Simulation summary

formula & system & theory & result \\
\hline
double perovskite Ba$_2$MgMoO$_6$(1 1 0) slab & top layer 2 O, then Ba$_2$MgMoO$_2$, from the bulk band edges & HSE06 hybrid DFT & ionization energy 6.8 eV \\
pretulite (ScPO$_4$) & hydrogen interstitial & r2SCAN with HSE06 band edges & transition level above valence band (+1/-1) 4.81 eV; transition level below conduction band (+1/-1) 1.89 eV \\